Compound & Space group & Case & measured & Functional & Result \\
\hline
ZB gallium arsenide & - & (001) plane strained biaxially by +3% & - & MACE-MPA-0 (machine-learned potential) & softest optical mode frequency at q = 0 (negative if unstable) 234.5 cm⁻¹ \\
monoclinic NbMoTe$_3$ & No. 11 & - & - & PET-MAD-S 1.6 (machine-learned potential) & softest optical mode frequency at q = 0 (negative if unstable) 65.16 cm⁻¹ \\
trigonal yttrium oxide & No. 164 & lattice parameters set to La$_2$O$_3$ values & unstrained Y2O3 (Ia-3): electronic permittivity 3.72 (square of refractive index), refractive index 1.87 (at 5000 nm) & DFT (PBEsol) & softest optical mode frequency at q = 0 (negative if unstable) -71.53 cm⁻¹; mean clamped-ion dielectric constant 4.498; orientationally averaged refractive index in the long-wavelength limit 2.121; n$_e$ − n$_o$ -0.008 \\
laurite (ruthenium disulfide) & - & under 3 GPa & - & PET-OMAD-S+D3(BJ) (machine-learned potential) & softest optical mode frequency at q = 0 (negative if unstable) 182.9 cm⁻¹ \\
trigonal HgZnSSe & No. 156 & - & - & r2SCAN meta-GGA & softest optical mode frequency at q = 0 (negative if unstable) 34.55 cm⁻¹ \\
MgZnO2 & P3m1 & - & - & PET-OMat-S (machine-learned potential) & softest optical mode frequency at q = 0 (negative if unstable) 131.7 cm⁻¹ \\
monoclinic ZrTa$_5$N$_6$ & No. 12 & - & - & MACE-MPA-0 (machine-learned potential) & softest optical mode frequency at q = 0 (negative if unstable) -81.42 cm⁻¹ \\
PbSi3C4 & P3m1 & - & - & DFT (PBEsol) & softest optical mode frequency at q = 0 (negative if unstable) 86.28 cm⁻¹ \\
cubic V$_6$PtSi & No. 200 & (001) plane strained biaxially by -0.75% & - & DFT (PBE) & softest optical mode frequency at q = 0 (negative if unstable) 85.22 cm⁻¹ \\
monoclinic Co$_3$PtTe$_4$ & No. 10 & - & - & MACE-MPA-0 (machine-learned potential) & softest optical mode frequency at q = 0 (negative if unstable) -48.25 cm⁻¹ \\
2H-Si$_{0.5}$Ge$_{0.5}$ & - & uniaxial [11$\bar{2}$0] strain of +2.4%, laterally clamped & - & DFT-LDA & softest optical mode frequency at q = 0 (negative if unstable) 71.29 cm⁻¹ \\
γ-TiH & P42/mmc & -1.2% biaxial strain in the (001) plane & - & r2SCAN meta-GGA & softest optical mode frequency at q = 0 (negative if unstable) 206.9 cm⁻¹ \\
ZnHgSTe & Pmm2 & +3% shear strain between [100] and [001] & - & DFT-LDA & softest optical mode frequency at q = 0 (negative if unstable) 34.70 cm⁻¹ \\
Bi2FeAlO6 & R3 & - & - & MACE-MPA-0 (machine-learned potential) & softest optical mode frequency at q = 0 (negative if unstable) 76.96 cm⁻¹ \\
NaInBr4 & P3m1 & -1% uniaxial strain along [11-20] & - & PBE+D3(BJ) & softest optical mode frequency at q = 0 (negative if unstable) 31.16 cm⁻¹ \\
gamma-copper(I) bromide & No. 216 & uniaxial [111] strain of +2%, laterally clamped & - & DFT (PBEsol) & softest optical mode frequency at q = 0 (negative if unstable) 137.2 cm⁻¹ \\
cubic Ba$_2$ZrTiO$_6$ & No. 225 & - & - & DFT (PBEsol) & softest optical mode frequency at q = 0 (negative if unstable) 112.5 cm⁻¹; mean clamped-ion dielectric constant 5.688; orientationally averaged refractive index in the long-wavelength limit 2.385; n$_e$ − n$_o$ 0.000 \\
SnZnTe2 & - & sheet, +1.5% biaxial strain in its plane & - & DFT (PBEsol) & softest optical mode frequency at q = 0 (negative if unstable) 25.75 cm⁻¹ \\
tetragonal ordered Hf$_{0.5}$Zr$_{0.5}$O$_2$ & No. 115 & ε$_{biax}$ = +1.5% in the (001) plane, all other strains zero & - & DFT (PBEsol) & softest optical mode frequency at q = 0 (negative if unstable) 44.95 cm⁻¹; mean clamped-ion dielectric constant 5.371 \\
Al4P2AsSb & Pmm2 & - & - & SevenNet-l3i5 (machine-learned potential) & softest optical mode frequency at q = 0 (negative if unstable) 75.92 cm⁻¹ \\
FeB-type TiSi & Pnma & +1.5% uniaxial strain along [010] & - & DFT (PBE) & softest optical mode frequency at q = 0 (negative if unstable) 167.7 cm⁻¹ \\
W2MoV3Si3 & I4mm & - & - & PET-MAD-S 1.6 (machine-learned potential) & softest optical mode frequency at q = 0 (negative if unstable) 72.59 cm⁻¹ \\
rhombohedral B$_4$NPAs$_2$ & No. 160 & - & - & PET-OMat-S (machine-learned potential) & softest optical mode frequency at q = 0 (negative if unstable) 109.4 cm⁻¹ \\
monoclinic HfZrS$_2$Se$_2$ & No. 6 & ε_[010] = +1.6%, uniaxial & - & PET-OMat-S+D3(BJ) (machine-learned potential) & softest optical mode frequency at q = 0 (negative if unstable) 67.74 cm⁻¹ \\